Computed values

| crystal | space group | system | theory | remark | result |
|---|---|---|---|---|---|
| α-alumina | No. 167 | As substitutional on Al, charge -2, atom: As with 3 O at 2.00 Å, part of the defect | HSE06 ΔSCF on r²SCAN geometries | such values missed their lab check | As 3d core-level binding energy shift relative to substitutional As on the Al site in charge state +2 -6.22 eV |
| single gas-phase pair of neutral F and La atoms | - | lowest-lying state found, measured from the free-atom dissociation limit | scalar-relativistic r²SCAN | not checked against measurements; the basis may hold a barely bound electron too tightly | interaction potential at an internuclear distance of 0.35 Å 2541.2 eV |
| reaction Rh(acac)(cod)(g) + 63/4 O2(g) → Rh(s) + 11 CO2(g) + 2 CO(g) + 19/2 H2O(g) | - | acac: acetylacetonate, cod: 1,5-cyclooctadiene | r²SCAN+rVV10//rev-vdW-DF2 | this method missed its lab check, putting depositions too far uphill | reaction energy (electronic) -61.69 eV; ΔG at 200 °C with each gas at 1 bar -65.55 eV; ΔG at 300 °C with each gas at 1 bar -66.38 eV; ΔG at 400 °C with each gas at 1 bar -67.22 eV |
| gas-phase dissociation SiF(OMe)2⁺ → Si(OMe)2 + F⁺ | - | - | ωB97M-V//ωB97X-D3(BJ) | not checked against measurements | D(0 K) 15.02 eV |
| Si₀.₅Ge₀.₅(100)-(2×1) with one H per dimer atom, at an adsorbed HF amount of 2.4 nm⁻² | - | removal of one surface atom as SiF3(g), 1.23 nm^2 surface supercell | r²SCAN+rVV10 | not checked against measurements; a rebuilt layer, which a real surface needn't reach; an upper bound; one random arrangement of the alloy | removal energy at the easiest site found, with any ligands taken from the surface 3.08 eV |
| Si_db (back-bonded to three O) near the interface of a nitrided SiO₂ film on a Si(001) substrate | - | 5.9 Å from interface 1 on the amorphous SiO₂ side | DFT-HSE06 | one site in one model; one charge is only metastable; this method missed its lab check | defect level for the vertical transition from charge -1 to 0, measured from the silicon valence band edge 0.48 eV; structural relaxation energy after vertical charging, q = -1 to q = 0 1.37 eV; total mass-weighted displacement, 0/-1 2.5 amu^½ Å |
| cubic aluminum arsenide | No. 216 | glide on (110) with slip vector 1/2[11̄0] | LDA on r²SCAN geometries | not checked against measurements | unstable stacking energy, atoms relaxed only perpendicular to the fault plane 1399 mJ/m² |
| S adsorbed on clean Cu(110), coverage 8.4 nm⁻² | - | reaction 1/2 S2(g) → S(surface), 0.72 nm^2 surface supercell | r²SCAN+rVV10 | this method missed its lab check; a rebuilt layer, which a real surface needn't reach | mean differential reaction energy over the range from zero to this coverage -2.30 eV; incremental reaction energy, averaged from 5.6 per nm² up to this coverage -1.55 eV |
| bare NiSi(010), in the setting Pnma, whose b is the shortest axis | - | N atom (bonded to 2 H and N) of intact adsorbed N2H4, coverage 0.89 per nm² | r²SCAN on r²SCAN+rVV10 geometries | the thin slab distorts; the surface is metastable, as it has a lower form; at best metastable, as a reacted form is lower | ground-state QTAIM charge of N -0.77 e; Bader charge of N with the core hole (hole charge included) -0.94 e; adsorbate's uptake of Bader electrons in response to core ionisation (overstates the charge transfer) 0.51 |
| B1-phase AlN with Y occupying 8.33% of cation sites | - | fully relaxed, single Al₄₄Y₄N₄₈ SQS | DFT-r2SCAN | the same calculation in r2SCAN+rVV10 missed its lab check | energy relative to the wurtzite phase 409.0 meV per formula unit |
| a 4-layer stack of InSe in AbbA BccB CaaC AbbA stacking | - | sites lettered from the bottom, anions in capitals, doped by two symmetric gates, carriers at 300 K, atoms held fixed | rev-vdW-DF2 with spin-orbit coupling | not checked against measurements | layer-resolved hole fraction (layer 3 from the bottom, nh = 1×10¹³ cm⁻²) 0.33; layer-resolved hole fraction (layer 4 from the bottom, nh = 1×10¹³ cm⁻²) 0.18; layer-resolved hole fraction (layer 1 from the bottom, nh = 0.3×10¹³ cm⁻²) 0.16; layer-resolved hole fraction (layer 2 from the bottom, nh = 0.3×10¹³ cm⁻²) 0.33; layer-resolved hole fraction (layer 3 from the bottom, nh = 0.3×10¹³ cm⁻²) 0.34; layer-resolved hole fraction (layer 4 from the bottom, nh = 0.3×10¹³ cm⁻²) 0.17 |
| reaction Ru(C6H6)(chd)* → Ru(C6H6)* + chd* on Ru(0001) precovered with 7.5 NH per nm² | - | 1.59 nm² cell, chd: 1,3-cyclohexadiene | optB88-vdW//rev-vdW-DF2 | the same calculation in rev-vdW-DF2 missed its lab check on clean surfaces' barriers; the clean surface's value is doubtful; DFT didn't follow the whole path; it binds differently on the clean surface | ΔETS relative to the clean surface (gas-phase reference for both) 1.24 eV |
| a-GaZnO (Ga:Zn = 5:1) | - | Zn atom (bonded to 4 O at 1.91 to 2.04 Å), melt-quench model no. 1, without defects | HSE06 on r²SCAN geometries | such values missed their lab check; a learned potential made the glass | ⁶⁷Zn NQCC (C_Q) 16.8 MHz |
| gaseous Ga(NH2)⁺ | - | doublet, cation of: amidogallium | ωB97X-D3(BJ) | - | gallium–nitrogen distance 2.355 angstrom |
| tetragonal Zr₂Al | No. 140 | - | TASK | not checked against measurements | ballistic conductance per unit area across the (001) plane 0.600 ×10¹⁵ S/m²; ballistic conductance per unit area across the (100) plane 0.463 ×10¹⁵ S/m²; ballistic conductance per unit area across the (110) plane 0.463 ×10¹⁵ S/m²; ballistic conductance per unit area across the (101) plane 0.613 ×10¹⁵ S/m²; ballistic conductance per unit area across the (111) plane 0.581 ×10¹⁵ S/m²; orientation-averaged ballistic conductance per unit area 0.546 ×10¹⁵ S/m² |
| indium nitride | - | vacancy on the N sublattice, charge state +3 | DFT-r2SCAN | a lower structure may have been missed; this charge state may not be the stable one | radial distance r from the vacancy site to each of the 3 nearest In atoms 2.55 angstrom; vacancy–In distance (4th nearest In atom) 2.66 angstrom |
| adsorbate-free cubic-phase TaN(100) with structural distortion | - | O atom (in OH; bonded to H, and to Ta of the surface; donating an H bond to O; one of 2 alike) of reacted H2O2 (split into 2 × OH (on Ta)), coverage = 0.65/nm2 | r²SCAN ΔSCF on r²SCAN+rVV10 geometries | not checked against measurements; the thin slab distorts; the surface is metastable, as it has a lower form; the slab is probably too thin, so it may be 0.4 eV off; other products may be lower | ΔBE(O 1s) vs. O bonded to H and O in H₂O₂(g), adsorbate-free work function added -6.61 eV; initial-state part of the O 1s shift (relative to O bonded to H and O in gaseous H2O2, after adding the adsorbate-free surface's work function) -2.66 eV; final-state (screening) part of the O 1s shift (relative to O bonded to H and O in gaseous H2O2, after adding the adsorbate-free surface's work function) -3.95 eV |
| near-interfacial H_i defect in an a-Al₂O₃/a-InGaZnO₄ stack | - | 0.1 Å from interface 2 in a-Al₂O₃, bonded to 1 O for q = +1 and to 1 Ga for q = -1, EF at the VBM of a-InGaZnO₄, relative to H₂ molecules | DFT-HSE06 | one site in one model; not checked against measurements | E^f (q = -1) 4.56 eV |
| In₂O₃ in the amorphous phase | - | In atom (bonded to 6 O; 3.92 Å from the defect) at an O vacancy holding one H (charge +1; as H on metal; the missing O was bonded to 4 In; nearest metals In at 1.9 Å, In at 2.2 Å, In at 2.3 Å, In at 2.5 Å and In at 3.7 Å) | LAK on r²SCAN geometries | such values missed their lab check, which had only other elements; a learned potential made the glass | quadrupole coupling constant C_Q of ¹¹⁵In -135 MHz |
| amorphous SiO₂ with a surface OH density of 4.1 nm⁻² | - | band of the bend of OH bonded to Si (the 3rd highest in wavenumber of 4 such; one mode per cell) at the reacting site after the step O-H* + O-MoCl4* → (O)2MoCl3* + HCl (earlier: MoCl5 binds at O-H and loses Cl as HCl), supercell cross-section 1.5 nm² | rev-vdW-DF2 | such values missed their lab check in r2SCAN+rVV10; one small patch, and a learned potential made the glass; the product may have lower forms | ω_harm 834 1/cm |
| second intermediate in the aqueous cleavage of the Sn-O bond of Sn(CH3)(OH)2-OSn(OH)2CH3 (a cluster model of a tin-oxo resist) by NH3 | - | 3 further explicit waters, etchant at 1 mol/L, a path on which the metal first binds the new group; at this point: with the bond whole and a new group other than water on the metal | ωB97M-V/SMD//B3LYP-D4 | - | Wiberg bond index of the Sn–O bond to the leaving group 0.43; IAO partial charge of the central Sn 1.83 e; IAO charge on the leaving O -0.88 e; Wiberg bond order (WBO) of the new tin–nitrogen bond 0.37 |
| monoclinic IGZO | No. 10 | In monovacancy neighboring a W substitutional on In, Ga and Zn ordered in rows, charge +2, spin 1, on the In site with 6 O at a mean 2.19 Å and the In site with 6 O at a mean 2.19 Å, about C2 symmetry, nucleus: O with 1 Zn at 2.04 Å and 2 In at 2.20 to 2.22 Å, with the most spin, mean of 2 alike | DFT-HSE06 | - | Fermi contact hyperfine coupling a_iso of ¹⁷O -23.7 MHz; ¹⁷O dipolar hyperfine coupling T (A∥ = a_iso + 2T) -65.0 MHz; e²qQ/h for ¹⁷O -14.3 MHz; EFG asymmetry parameter η 0.04; ∫(ρ↑ − ρ↓) dV over the atom's Voronoi cell 0.908 electrons; site-projected net spin of s character (PAW sphere) 0.013 electrons |
| fluorinated β-Ga₂O₃(010) with 11.6 F/nm² | - | reaction Ga* + 3 F* + 2 N2H4(g) → Ga vacancy + GaF3(N2H4)2(g) at a top Ga atom (originally bonded to 3 F and 2 O), 1.37 nm^2 surface supercell | ωB97M-V//r²SCAN+rVV10 | not checked against measurements; the surface is metastable, as it has a lower form | overall reaction energy per removed atom 2.17 eV |
| a 3-layer stack of WSe2 in AbA BcB AbA stacking | - | sites lettered from the bottom, anions in capitals, doped by two symmetric gates, carriers at 300 K, atoms held fixed | rev-vdW-DF2 | not checked against measurements | carrier density in layer 1 from the bottom normalized to the total of 1×10¹³ electrons/cm² 0.31; carrier density in layer 2 from the bottom normalized to the total of 1×10¹³ electrons/cm² 0.39; carrier density in layer 3 from the bottom normalized to the total of 1×10¹³ electrons/cm² 0.31; carrier density in layer 1 from the bottom normalized to the total of 3×10¹³ electrons/cm² 0.33; carrier density in layer 2 from the bottom normalized to the total of 3×10¹³ electrons/cm² 0.35; carrier density in layer 3 from the bottom normalized to the total of 3×10¹³ electrons/cm² 0.33 |